DFT results

Formula  Symmetry  Method  Formation enthalpy [eV atom⁻¹]
Nb3Se5  P1  r²SCAN  -1.02
Y5NiBi2  Pnma  r2SCAN+rVV10  -0.71
Rb2ZnAsH  P2_1/m  r2SCAN+rVV10  -0.46
CuAu3Ga  P-1  r²SCAN  -0.08
SrAg2GaAl  P4/nmm  r²SCAN  -0.27
Cs3Ag2I2Br3  I4/mmm  r2SCAN+rVV10  -1.28
Sc4Bi3Sb  P2/c  r2SCAN+rVV10  -0.93
Na2PdCl6  P21/c  r²SCAN  -1.26
HoZn3P3  P6_3/mmc  r²SCAN  -0.75
MgAg2In  Fm-3m  r²SCAN  -0.16
TiAgB  R-3m  r²SCAN  -0.51
Sr2Mo3As3  P-6m2  r²SCAN  -0.77